| compound | space group | case | theory | remark | result |
|---|---|---|---|---|---|
| Co(H<sub>2</sub>PO<sub>2</sub>)Cl·H<sub>2</sub>O | #61 | - | HSE06 | - | computed band gap 4.80 eV |
| LaPt<sub>4</sub>Ga<sub>6</sub> | #187 | - | r2SCAN+rVV10 | - | shear modulus 44 GPa; Young's modulus 120 GPa |
| BaSr<sub>2</sub>(PO<sub>4</sub>)<sub>2</sub> | #166 | - | DD-r2SCANH with spin-orbit coupling | - | excess of the least direct gap over the band gap by DD-r2SCANH 0.15 eV |
| GaAl<sub>2</sub>N<sub>3</sub>(010) surface | #8 | - | r2SCAN+rVV10 | - | surface energy 2.52 J/m2 |
| ZnGaPbSb<sub>3</sub> | #44 | - | r2SCAN+rVV10 | - | density 6.27 g/cm³; energy above competing phases 78 meV/atom; cohesive energy 2.73 eV/atom; states at Fermi level 0.07 per eV per atom |
| KBaTa<sub>2</sub>O<sub>6</sub> | #225 | - | r2SCAN+rVV10 | - | volume 13.1 Å³/atom |
| Sr<sub>3</sub>(BO<sub>3</sub>)<sub>2</sub> | #58 | element: O, face: (0 1 1) | r2SCAN | - | energy of a vacancy of O in a face 6.17 eV |
| CuNbO3 | C2/m | - | r2SCAN | - | density 4.71 g/cm³; energy above competing phases 49 meV/atom; cohesive energy 5.90 eV/atom |
| Cu2MgSnSe4 | I-4 | (102) surface | r2SCAN+rVV10 | may be polar | surface energy 0.63 J/m2 |
| LiCaSb(210) surface | #62 | - | r2SCAN | - | surface energy 0.67 J/m2 |
| Au2Bi | Fd-3m | - | r2SCAN+rVV10 | - | energy of formation 0.01 eV/atom |
| AuInSe<sub>2</sub> | #72 | - | r2SCAN+rVV10 | - | energy of formation -0.44 eV/atom |